Calculated properties

HfMn4As2 (#136), (100) slab, 10.4 Å thick; PBEsol (remark: doubtful); surface energy: 1.9 J/m²
Mn3Al9Si (P63/mmc); vdW-DF2 (remark: doubtful: the moment doesn't fit the electron count, so bands are partly filled on this k-mesh); largest spin moment on one atom: 1.129 μB
lithium niobite (#160), (11-20) slab, 5.8 Å thick; r²SCAN; ionization energy: 3.0 eV
Pt2Ni5 (#139); SevenNet-l3i5 (machine-learned potential); volume: 13 Å³ per atom